Formula; System; Functional; Remark; Adsorption energy before reaction (negative if bound) [eV]; E(adsorbed products) − E(separated reactants), before desorption [eV]
silanol-terminated SiO2(101) in the α-cristobalite structure, αOH = 4.9 OH/nm² (single silanols only); reaction O-H* + Co(EtCp)2 → O-Co(EtCp)* + EtCpH (first ligand exchange), 1.63 nm² cell; RPBE//r2SCAN+rVV10; not checked against measurements; 0.23; 1.36